When LaRuIrP2 (I-4m2) is calculated with DFT-PBEsol, the B0 is 133 GPa. When zinc-blende CdTe (F-43m) is calculated with DFT-HSE06, the unit cell dimension a is 6.563 angstrom, the D_calc is 5.638 g/cm3, the nearest-neighbor distance averaged over all atoms is 2.842 angstrom, the shortest Te–neighbor distance in the first coordination shell is 2.842 angstrom and the d_max from Te to its first coordination shell is 2.842 angstrom. Experiment gives it a = 6.482 Å (zincblende, 298 K) and a density of 5.9 g/cm³ (298 K). When AsMn2 (P4/nmm, tetragonal) (uniaxial [100] strain of +1%) is calculated with PET-OMat-S (machine-learned potential), the wavenumber of the lowest-lying optical phonon at the Brillouin zone centre (negative if imaginary) is 62.98 cm-1. When MnNi4Pt (Cmmm, orthorhombic) (uniaxial [100] strain of -1.5%) is calculated with DFT-r2SCAN, the V/N is 11.9 Å3/atom.